Computed values

In₄P₃As in P3m1, No. 156; HSE06 (remark: without LO-TO splitting); ω_max(Γ): 337 cm^-1
silver copper indium selenide AgCu₂InSe₄ in I-42m, No. 121; vdW-DF3-opt2 (remark: doubtful: it includes the strain energy of another functional's geometry); formation energy per atom: -0.2 eV atom⁻¹